Calculated properties

Task: estimate the DFT (r2SCAN) result for BiNaSe₃Sr in No. 12.
Answer: density ρ 5.43 g/cm3, formation energy ΔE_cp relative to the most competing phases 15 meV per atom and cohesive energy per atom 3.47 eV per atom

Q: What does DFT (r2SCAN) give for C₂HfTa₂ in No. 166?
A: The density ρ is 14.13 g/cm3, the formation energy ΔE_cp relative to the most competing phases is -4 meV per atom, the cohesive energy per atom is 8.36 eV per atom and the density of states at the Fermi energy is 0.18 per eV per atom.

Q: What does r²SCAN+rVV10 give for As₂₈In₃₃S₇ in No. 146?
A: The density ρ is 5.30 g/cm3, the formation energy ΔE_cp relative to the most competing phases is 21 meV per atom, the cohesive energy per atom is 3.27 eV per atom and the density of states at the Fermi energy is 0.08 per eV per atom.

Q: What does DFT (r2SCAN) give for Mo7C2 in Pmn21?
A: The density ρ is 9.50 g/cm3, the formation energy ΔE_cp relative to the most competing phases is 33 meV per atom, the cohesive energy per atom is 6.13 eV per atom and the density of states at the Fermi energy is 0.53 per eV per atom.

Q: What does DFT (r2SCAN) give for In₆Nb₃Si in No. 8?
A: The density ρ is 7.34 g/cm3, the formation energy ΔE_cp relative to the most competing phases is 89 meV per atom, the cohesive energy per atom is 4.01 eV per atom and the density of states at the Fermi energy is 0.52 per eV per atom.

Q: What does r²SCAN+rVV10 give for As₂BeNi₂ in No. 160 (spin polarisation off)?
A: The density ρ is 6.86 g/cm3, the cohesive energy per atom is 4.24 eV per atom and the density of states at the Fermi energy is 0.48 per eV per atom.

Task: estimate the r²SCAN+U result for F₆FeHf in No. 71.
Answer: density ρ 4.30 g/cm3 and formation energy ΔE_cp relative to the most competing phases 17 meV per atom

Task: estimate the r²SCAN+rVV10 result for Ac₂O₂Se in No. 62.
Answer: density ρ 8.43 g/cm3, formation energy ΔE_cp relative to the most competing phases 59 meV per atom and cohesive energy per atom 6.56 eV per atom